First-principles data

rock-salt PbSe(110) surface [Fm-3m], 13.2 Å film / rSCAN (remark: doubtful: it includes the strain energy of another functional's geometry) / surface energy γ 0.35 J m-2
MoW2Si6(001) surface [C2/m], 17.9 Å film / DFT (PBE) / surface energy γ 2.72 J m-2
ScAlO3 [R3c], (11-20) surface, 5.1 Å film / DFT (PBEsol) / surface energy γ 1.52 J m-2
VW2CN2 [Amm2], (010) surface, 4.3 Å film / PET-OMat-S (machine-learned potential) / surface energy γ 2.70 J m-2
Al2In3AsSb4(11-20) surface [R3m], 4.4 Å film / PET-OMat-S (machine-learned potential) / surface energy γ 0.32 J m-2
Al4CuIr(100) surface [I422], 6.1 Å film / DFT (PBE) / surface energy γ 1.48 J m-2
AlB2N3(100) surface [Imm2], 8.2 Å film / DFT (PBE) / surface energy γ 1.64 J m-2
In2O3 [C2/c], (001) surface, 5.3 Å film / DFT (r2SCAN) (remark: doubtful: it includes the strain energy of another functional's geometry) / surface energy γ 0.77 J m-2
TaVSe4(010) surface [Cmmm], 8.9 Å film / PET-OMat-S (machine-learned potential) / surface energy γ 0.13 J m-2
NaCl-type YSb(110) surface, 13.0 Å film / DFT (PBEsol) / surface energy γ 1.17 J m-2
Sn2Si3C2Ge3(11-20) surface [R3m], 7.5 Å film / DFT-LDA (remark: doubtful: it includes the strain energy of another functional's geometry) / surface energy γ 0.73 J m-2
Cu2Ag(11-20) surface [P-3m1], 5.4 Å film / DFT (PBEsol) / surface energy γ 1.43 J m-2